Computed values

rMS-RPBEl gives rhenium zirconium selenide (ReZrSe4) (Cmmm, #65) a net magnetization of 0.21 μB per atom. DFT-r2SCAN gives barium manganese osmium oxide (BaMnOsO6) (P312, #149) (spins parallel) a net magnetization of 0.27 μB per atom. LDA+SOC gives lanthanum chromium iridium phosphide (La2CrIr3P4) (P-4m2, #115) a net magnetization of 0.24 μB per atom. WC predicts that Cu2MnSbS4 (Fmm2, #42) (spins parallel) has a net magnetization of 0.50 μB per atom. In the lab, Fe (Im-3m) shows a saturation moment per atom of 2.2 μB (bcc). DFT-r2SCAN gives bcc elemental iron a net magnetization of 2.65 μB per atom. WC gives B2 MnPd (-3% biaxial strain in the (111) plane, other dimensions held) (remark: not the ground state) a net magnetization of 2.15 μB per atom. DFT-PBEsol gives vanadium manganese silicide (VMn2Si) (P4/mmm, #123) (-1.5% biaxial strain in the (001) plane) a net magnetization of 0.17 μB per atom. SOGGA predicts that nickel molybdenum oxide (Ni2Mo3O8) (P63mc, #186) (+2% uniaxial strain along [0001]) (remark: doubtful: a label or description may not fit the structure that was computed) has a net magnetization of 0.31 μB per atom.